With LDA, we obtain for triclinic ordered Si2.25Ge0.75N4 (P1) an energy of mixing ΔE_mix (reference states: Ge3N4 and Si3N4, both in space group P31c) of 2.980 meV atom⁻¹.